[DFT (r2SCAN)] wollastonite (calcium metasilicate) (space group P-1, #2), absolute temperature 600 K: phonon thermal conductivity = 2.7 W m-1 K-1, lattice thermal conductivity κl in the absence of isotopic disorder = 2.7 W m-1 K-1, κph with boundary scattering for 100 nm grains = 2.3 W m-1 K-1, thermal diffusivity α (lattice only) = 0.98 mm²/s, constant-volume volumetric heat capacity ρc_v = 2.75 MJ/(m³ K), heat-capacity-weighted anharmonic phonon linewidth as a percentage of frequency = 4.4
[DFT (r2SCAN)] monoclinic B2 Ba1 Mg1 O5 (space group P21/c, #14), absolute temperature 600 K: phonon thermal conductivity = 1.2 W m-1 K-1, lattice thermal conductivity κl in the absence of isotopic disorder = 1.2 W m-1 K-1, κph with boundary scattering for 100 nm grains = 1.1 W m-1 K-1, thermal diffusivity α (lattice only) = 0.42 mm²/s, constant-volume volumetric heat capacity ρc_v = 2.84 MJ/(m³ K), heat-capacity-weighted anharmonic phonon linewidth as a percentage of frequency = 6.2
[DFT (r2SCAN)] AgMgIrF6 (space group P-31c), at 600 K: κph ∥ a = 1.4 W m-1 K-1, phonon thermal conductivity along b = 1.4 W m-1 K-1, κ_lat (c axis) = 0.57 W m-1 K-1
[r2SCAN+U] orthorhombic ordered Mg0.5Zn0.5V2O5 (space group Amm2, #38), absolute temperature 300 K: phonon thermal conductivity = 4.1 W m-1 K-1, lattice thermal conductivity κl in the absence of isotopic disorder = 4.1 W m-1 K-1, κph with boundary scattering for 100 nm grains = 3.1 W m-1 K-1, thermal diffusivity α (lattice only) = 1.7 mm²/s, constant-volume volumetric heat capacity ρc_v = 2.39 MJ/(m³ K), heat-capacity-weighted anharmonic phonon linewidth as a percentage of frequency = 3.0